We ran r²SCAN + transition-state theory with r²SCAN vibrations on the Si vacancy on the Lu-terminated (010) surface of CrB-type LuSi (bulk-terminated, minimum-surface-energy termination) (remark: this method missed its lab check on pure metals' adatoms; uses lower magnetic states in which it wasn't relaxed; this ideal face wouldn't be stable in equilibrium) and found that its log10[D_d (cm²/s)] along [001] at T = 300 °C is -24.0, its log10(δD_s / cm³ s⁻¹) at 100 °C along [001], stoichiometric crystal is -65.0, its log10(δD_s / cm³ s⁻¹) at 300 °C along [001], stoichiometric crystal is -44.9 and its log10(δD_s / cm³ s⁻¹) at 400 °C along [001], stoichiometric crystal is -39.3.
We ran RPBE + transition-state theory with r²SCAN vibrations on Ca_Al-V_Al pair in cubic Al2Ca (space group Fd-3m) (remark: the same calculation in r2SCAN missed its lab check on diffusion in compounds) and found that its base-10 logarithm of the defect diffusivity in cm²/s at 300 °C is -11.6.